Simulation summary

orthorhombic Cs2CdS2 (Ibam), biaxially strained by +0.8% in the (010) plane by r2SCAN => longest Cs–X distance (X = first-shell neighbor) 4.181 Å, strain along the (010) plane normal -0.581 %
orthorhombic Ti3MoRu4 (Pmmm) by PET-MAD-S 1.6 (machine-learned potential) => arithmetic mean of the Voigt and Reuss shear moduli 81.60 GPa, Young's modulus (Voigt–Reuss–Hill average) 211.4 GPa, Poisson's ratio (Voigt–Reuss–Hill average) 0.295, isotropic aggregate V_P 5.555 km/s, speed of sound (shear waves, polycrystal) 2.994 km/s, θ_D from elastic constants 406.4 K
tetragonal ZrPt2Zn (P4/mmm) by HSE06 => cell volume per atom 16.3 Å^3/atom
rhombohedral La2TeH4 (R-3m) by MACE-MPA-0 (machine-learned potential) => enthalpy of formation -0.94 eV/atom
rhombohedral CdGaSbTe (R3m) by r2SCAN => cell volume per atom 31.9 Å^3/atom
SrAl2Te4 (I422), -1.5% biaxial strain in the (001) plane by MACE-MPA-0 (machine-learned potential) => strain energy E_s 2.124 meV atom⁻¹, avg. in-plane stress (+ = tension) -0.681 GPa
tetragonal VPd5Zn (P4/mmm) by PET-OMat-S (machine-learned potential) => elastic stiffness constant C44 80.40 GPa, Poisson's ratio (Voigt–Reuss–Hill average) 0.312, isotropic aggregate V_P 4.643 km/s, speed of sound (shear waves, polycrystal) 2.427 km/s, θ_D from elastic constants 323.2 K
rhombohedral InGa4P2Sb3 (R3m), at 4 GPa by r2SCAN => cell volume per atom 25.0 Å^3/atom